r²SCAN predicts that RbCdSb [P4/nmm] (+2.4% biaxial strain in (001), no Poisson relaxation) (remark: doubtful) has an energy difference ΔE with respect to the unstrained lattice of 6.149 meV atom⁻¹.
MACE-MPA-0 (machine-learned potential) predicts that Ru₂FeNi [C2/m] (+1.2% (001) biaxial strain) has an energy difference ΔE with respect to the unstrained lattice of 3.670 meV atom⁻¹ and an average in-plane stress (tensile positive) of 3.775 GPa.
PET-MAD-S 1.6 (machine-learned potential) gives hexagonal lanthana (under uniaxial strain of +2% in the [1-100] direction, other dimensions fixed) an energy difference ΔE with respect to the unstrained lattice of 3.905 meV atom⁻¹ and a tension-positive uniaxial stress of 3.717 GPa.
GGA-PBEsol gives Ag2NiSn [P4/nmm] (-3% biaxial strain in the (001) plane) (remark: doubtful) an energy difference ΔE with respect to the unstrained lattice of 6.598 meV atom⁻¹.
CHGNet 0.3.0 (machine-learned potential) gives TaWCo6 [P4/mmm] (+1.6% biaxial strain in the (001) plane, other dimensions held) an energy difference ΔE with respect to the unstrained lattice of 9.816 meV atom⁻¹ and an average in-plane stress (tensile positive) of 7.551 GPa.
SevenNet-l3i5 (machine-learned potential) gives bismuth oxyfluoride (BiOF) [R-3m] (-3.6% (0001) biaxial strain) an energy difference ΔE with respect to the unstrained lattice of 18.09 meV atom⁻¹ and an average in-plane stress (tensile positive) of -5.044 GPa.
PET-MAD-S 1.6 (machine-learned potential) predicts that TaWN₂ [P-6m2] (-0.75% (10-10) biaxial strain) has an energy difference ΔE with respect to the unstrained lattice of 2.234 meV atom⁻¹ and an average in-plane stress (tensile positive) of -4.525 GPa.
r²SCAN predicts that Ga2NAs [P3m1] (+2.4% biaxial strain in the (0001) plane) has an energy difference ΔE with respect to the unstrained lattice of 11.44 meV atom⁻¹ and an average in-plane stress (tensile positive) of 4.314 GPa.